Simulation summary

## LaTiIr2Zn in I-4m2
r2SCAN results
DOS at EF: 0.48 per eV per atom

## WMn2Ni9 in P4/mmm
r2SCAN results
ωp: 2.50 eV
square root of the mean-square Fermi velocity: 2.16 ×10⁵ m/s
product of resistivity and mean free path: 21.1 ×10⁻¹⁶ Ω m²
minimum plasma energy ħω_p: 0.91 eV
maximum plasma energy ħω_p: 2.99 eV
resistivity–mean free path product along the best axis: 14.6 ×10⁻¹⁶ Ω m²

## Li3Ni(CO3)(PO4) in P21/m
r2SCAN+U results
ΔHf: -2.17 eV/atom

## HfZrFeCo in F-43m
r2SCAN results
elastic stiffness C11: 269 GPa
elastic stiffness C12: 83.1 GPa
elastic stiffness C44: 63.0 GPa

## Sr2ZnAl3 in Cm
r2SCAN results
ΔHf: -0.29 eV/atom

## MoPd4Pt4 in I4/mmm
r2SCAN results
absolute value of eQV_zz/h at the palladium nucleus: 75.2 MHz
highest nuclear quadrupole resonance frequency of palladium: 22.3 MHz

## La12Cu5Ga in Immm
r2SCAN results
average La Bader charge: 0.73 e
average Cu Bader charge: -1.39 e
average Ga Bader charge: -1.85 e

## K2Tl2CdCl6 in C2/m
r2SCAN+rVV10 results
hole mass 15° off [101]: 0.87 mₑ
effective mass of holes in the b direction: 1.4 mₑ
hole mass 13° off [10−1]: 2.9 mₑ

## Cs2TeO2F4 in C2/m
r2SCAN results
CB effective mass me* at 5° from the a* direction: 0.85 mₑ
electron effective mass along b: 0.97 mₑ
electron effective mass me* at 5° from c: 1.0 mₑ

## CaLaNi2 in Amm2
r2SCAN results
400–700 nm absorption cross section per volume of a sphere in water in the small-particle limit: 16 μm²/μm³
700–1350 nm absorption cross section per volume of a sphere in water in the small-particle limit: 5.8 μm²/μm³

## C13H11FeNO in P-1
HSE06 results
calculated minimum vertical gap between the valence and conduction bands: 4.21 eV
bandgap calculated with spin–orbit coupling (SOC): 4.18 eV

## hcp praseodymium in P63/mmc
r2SCAN results
Pr 5d orbital occupancy per atom: 2.2
occupied Pr 5d band center relative to the Fermi level: -0.89 eV

## Ba2CuAu3As4 in P-4m2
r2SCAN results
reflectance trough wavelength: 700 nm
reflectivity at the dip: 37 %

## A15 Nb3Ga
r2SCAN results
reflectance trough wavelength: 460 nm
reflectivity at the dip: 52 %

## Ag2BiCl5 in C2/c
r2SCAN+rVV10 results
electron effective mass along the c axis: 0.42 mₑ
electron effective mass along b: 1.1 mₑ
electron effective mass perpendicular to the bc plane: 32 mₑ

## V3Mn2 in P4/mmm
r2SCAN results
ε2^inter(3 eV): 24
ε2^inter(5 eV): 9.2

## NaPuMoO4(SeO4) in I-4
r2SCAN results
closest Se–O contact distance: 1.65 Å
closest Mo–O contact distance: 1.78 Å
closest Pu–O contact distance: 2.40 Å
closest Na–O contact distance: 2.53 Å

## Ca2PtGa10 in I4/mmm
r2SCAN results
ωp: 5.02 eV
square root of the mean-square Fermi velocity: 8.62 ×10⁵ m/s
product of resistivity and mean free path: 17.7 ×10⁻¹⁶ Ω m²
minimum plasma energy ħω_p: 3.34 eV
maximum plasma energy ħω_p: 5.68 eV
resistivity–mean free path product along the best axis: 13.9 ×10⁻¹⁶ Ω m²

## Ru2NbAl in P4/mmm
r2SCAN results
R(450 nm): 58 %
R(550 nm): 57 %
R(633 nm): 53 %
R(650 nm): 53 %

## Ca(SeH)I in P63mc
r2SCAN+rVV10 results
E above hull: 40 meV/atom
energy of cohesion: 3.42 eV/atom
density ρ: 3.53 g/cm^3
DFT+SOC formation energy: -1.234 eV/atom

## LiTl2NpSe4 in P2/m
r2SCAN+rVV10 results
volume per atom: 26.7 Å³/atom

## Tl2FeSnCl6 in P-1
r2SCAN+U+rVV10 results
Tl 6s orbital occupancy per atom: 2.0
occupied Tl 6s band centre relative to the VBM: -3.90 eV
Tl 6p orbital occupancy per atom: 0.7
Fe 3d orbital occupancy per atom: 6.2
occupied Fe 3d band centre relative to the VBM: -3.81 eV
Sn 5s orbital occupancy per atom: 1.9

## C12H24Ca2CoN6O24 in P-1
r2SCAN+U+rVV10 results
mh* (2° from a): 22 mₑ

## Na2Cu(SO4)2·2H2O in P21/c
r2SCAN results
linear pressure coefficient of Eg: -41.2 meV/GPa
calculated change in band gap per unit volumetric strain: 1.86 eV
calculated logarithmic volume derivative of the minimum direct bandgap: 1.86 eV
log-log slope of magnetic moment versus volume: 0.10
bulk modulus −V(∂P/∂V): 45.1 GPa